Calculated properties

According to PBEsol on HSE06 geometries, the Co_Ti defect in antiferrodistortive strontium titanium oxide (charge -2, spin 3/2, about Ci symmetry, nucleus: Ti with 6 O at 1.81 to 2.05 Å, 3.86 Å from the atom with the most spin, mean of 4 alike) (remark: not checked against measurements; some of the distortion may be the host's own) has a ⁴⁷Ti quadrupolar coupling constant of -17.8 MHz.
According to HSE, the Ag_Ti defect in rutile (titania) (charge -2, spin 1/2, about C2h symmetry, nucleus: Ti with 6 O at 1.87 to 2.05 Å, 3.49 Å from the atom with the most spin, mean of 2 alike) (remark: not checked against measurements) has a ⁴⁷Ti quadrupolar coupling constant of -14.7 MHz and an asymmetry parameter of the electric-field-gradient (EFG) tensor of 0.82.
At the DD-PBE0 on HSE06 geometries level, the Ti_Si–Be_Si pair in 4H-carborundum (4H polytype, charge -1, spin 1/2, on the hexagonal site of Si and the quasi-cubic site of Si, about C1 symmetry, nucleus: Ti with 4 C at 1.95 to 2.06 Å, part of the defect, 4.42 Å from the atom with the most spin) (remark: not checked against measurements) shows a ⁴⁷Ti quadrupolar coupling constant of 22.3 MHz.
At the PBEsol on HSE06 geometries level, the H_i–Ti_Hf pair in zircon-type hafnium orthosilicate (charge 0, spin 1/2, about C1 symmetry, nucleus: Ti with 8 O at 2.03 to 2.33 Å, part of the defect and with the most spin) (remark: not checked against measurements) shows a ⁴⁷Ti quadrupolar coupling constant of 65.5 MHz.